Computed values

Formula; Space group; System; Method; Remark; Result
aqueous reaction of [Ag(H₂O)₄]⁺ with NH₃ to form [Ag(NH₃)(H₂O)]⁺ and 3 H₂O; -; -; r²SCAN-D4/SMD//B3LYP-D4 with 12 explicit outer waters; "the same calculation in ωB97M-V/SMD missed its lab check; the method's mean absolute error on like measurements is 1.9 log units"; log10 of the binding constant at 25 °C 3.7
hydroxylated hexagonal La2O3(0001), with 10.0 OH per nm²; -; "reaction O-H* + O-HfCl3* → (O)2HfCl2* + HCl (later ligand exchange; following O-H* + HfCl4 → O-HfCl3* + HCl; the grafted Hf is bonded to one O and two OH of the surface), 1.20 nm² cell"; r²SCAN+rVV10; not checked against measurements; "reaction energy (to the separated products) 2.18 eV; reaction energy (to the separated products, at the best site found) 1.80 eV; reaction energy (to the adsorbed products, before desorption) 1.69 eV; desorption energy of the gaseous product 0.48 eV"
first transition state in the aqueous cleavage of the Si-Si bond of SiH(SiH3)2-SiH3 (a cluster model of silicon) by HF with H3O⁺; -; "3 further explicit waters, etchant at 1 mol/L, its parts already together, associative path; at this point: Si-F forms and 4 H transfers"; ωB97M-V/SMD//B3LYP-D4; -; "Si-Si Wiberg bond order (bond to the leaving group) 0.97; intrinsic atomic orbital charge on the central Si 0.27 e; intrinsic atomic orbital charge on the leaving Si 0.40 e; Si-F Wiberg bond order (forming bond) 0.20"
non-crystalline Ga₂O₃; -; O atom (bonded to 3 Ga at 1.86 to 1.95 Å) (the highest in coupling of 3 such), defect-free, quenched sample 1; DFT-r2SCAN; "such values missed their lab check; a learned potential made the glass"; "quadrupole coupling C_Q of ¹⁷O 6.23 MHz; field-gradient asymmetry η 0.25"
hydroxylated monoclinic HfO₂ (1̄11) facet with 2.3 terminal OH and 2.3 μ-OH groups per nm²; -; Si atom (bonded to 4 O, and to 2 O of the surface) of intact adsorbed Si(OEt)4, coverage 0.76 per nm²; PBEsol ΔSCF on r²SCAN+rVV10 geometries; its lab check passed, but had no case like this; core-level Si 2p3/2 binding energy (from the vacuum level of the adsorbate-free surface, calibrated to one measured line) 107.19 eV
reaction Ni(EtCp)2* → Ni(cyclo[C(CHCH3)CHCHCHCH])(EtCp)* + H* on Si-terminated NiSi2(111); -; -; harmonic transition-state theory on optB88-vdW//rev-vdW-DF2; the same calculation in rev-vdW-DF2 missed its lab check on barriers; "log10 of the forward rate constant in s⁻¹ (200 °C) 8.1; log10 of the forward rate constant in s⁻¹ (300 °C) 9.0; log10 of the forward rate constant in s⁻¹ (400 °C) 9.7; log10 of the backward rate constant in s⁻¹ (300 °C, per site at unit coverages) 5.3; log10 of the reaction probability per collision from the gas (300 °C) 0.0"
decomposition step of surface-bound cyclic C(CH₂CH₃)CH₂CH₂CH₂CH to cyclic C(CH₂CH₃)CH₂CH₂CHCH plus adsorbed H on Al/Ir-terminated IrAl(110); -; -; r²SCAN+rVV10//rev-vdW-DF2; the same calculation in rev-vdW-DF2 missed its lab check; "activation barrier from the adsorbed reactant 0.71 eV; energy of the transition state relative to the gas-phase reactant -0.76 eV"
silicon-I; -; Sn-vacancy complex, net spin 1 μB at charge +1 and 2 μB at charge 0; DFT-r2SCAN; "it has rearranged away from the named sites; the spin is unsure; depends on the cell's size; such values missed their lab check"; "relaxation energy (charge +1, from the geometry of charge 0) 0.02 eV; Huang Rhys factor (charge +1, from the geometry of charge 0) 0.60; effective phonon energy (charge +1, along the +1/0 configuration coordinate) 29 meV; relaxation energy (charge 0, from the geometry of charge +1) 0.02 eV; Huang Rhys factor (charge 0, from the geometry of charge +1) 0.62; effective phonon energy (charge 0, along the +1/0 configuration coordinate) 30 meV"
the gas-phase ion-pair formation e⁻ + Ru(OH)2 → Ru(OH)⁺ + OH⁻ + e⁻; -; -; ωB97M-V//ωB97X-D3(BJ); not checked against measurements; thermochemical threshold energy at 0 K 9.85 eV
adlayer of Me-amd on Si-terminated CoSi2(111); -; 1.12 nm² cell, Me-amd: N,N'-dimethylacetamidinate; optB88-vdW//rev-vdW-DF2; "not checked against measurements; the surface itself rearranges; a forced packing, past saturation; the thin slab's top layer has slid"; "mean formation energy per adsorbate (4.5 per nm², against CH4(g), NH3(g) and H2(g)) 4.12 eV; mean formation energy per adsorbate (5.4 per nm², against CH4(g), NH3(g) and H2(g)) 4.65 eV"
amorphous Ga-Zn oxide (Ga:Zn = 1:1); -; "H that isn't a hydroxyl's at an O vacancy holding one H (charge 0; with one electron trapped on metals)"; LAK on r²SCAN geometries; "not checked against measurements; a learned potential made the glass; such forms are almost never the stable ones; some sites may ionize in a larger cell"; "isotropic ¹H hyperfine coupling (mean over 19 sites) 56 MHz; isotropic ¹H hyperfine coupling (lowest of 19 sites) 3 MHz; isotropic ¹H hyperfine coupling (highest of 19 sites) 250 MHz; scatter (1σ) of the isotropic ¹H hyperfine coupling (over 19 sites) 64 MHz; isotropic ¹H hyperfine coupling (mean over the 4 sites where it's bonded to 2 Ga) 82 MHz; isotropic ¹H hyperfine coupling (mean over the 9 sites where it's bonded to 1 Ga and 1 Zn) 66 MHz"
the reaction SiCl* → Cl* + Si* on Mo(110); -; -; RPBE//rev-vdW-DF2; the saddle is mainly another motion than the bond's breaking; activation barrier from the adsorbed reactant 0.51 eV
amorphous phase of In-Ga-Zn-O with 1:1:2 cation stoichiometry; -; "Zn atom (with a share of the trapped electrons; neighbours O at 1.93, 2.05 and 2.25 Å; nearest metal Ga at 2.41 Å; 4.02 Å from the defect) at interstitial H (charge -1; as a hydroxyl; nearest metals Zn at 2.3 Å, Zn at 2.3 Å, Ga at 2.5 Å, Ga at 2.8 Å and In at 3.0 Å)"; HSE06 ΔSCF on r²SCAN geometries; "not checked against measurements; a learned potential made the glass; metals trap two of the electrons, and in HSE06 such forms are almost never as stable as charge +1; without the cell's charged background, about 0.2 eV higher per unit of positive charge"; core-level Zn 2p binding-energy shift (relative to its element's mean in the defect-free film) 0.26 eV
interstitial Co in amorphous SiO₂; -; charge 0, mean over cells' lowest sites; DFT-r2SCAN; a learned potential made the glass; "Bader charge of Co 0.69 e; net spin moment 2 μB"
RuAl (ruthenium aluminide); Pm3̄m; step running along the [001] direction on the (110) facet, unreconstructed, one layer high, from the vicinal (210) surface with terraces 6.3 Å wide, lowest-energy edge termination in PBEsol at midway chemical potentials, whose least coordinated atom is Al with 8 neighbours, with 0.5 more Al atoms per period than the crystal and its terraces would have; DFT-PBEsol; such dipoles came out smaller than the few measured ones; step dipole moment per period (positive if it lowers the work function) 0.238 D
polar orthorhombic (Pca21) Hf₀.₅Zr₀.₅O₂ with Mg on 3.12% of the cation sites and compensating vacancies on 1.56% of the O sites; -; (001) film at +2% biaxial strain, one quasi-random Zr16Hf15MgO63 cell, uniform polarization reversal with the polar and spacer layers swapping roles; r²SCAN+rVV10; -; "volume per cation site (at the transition state) 34.59 Å³; theoretical band gap (at the transition state) 4.12 eV"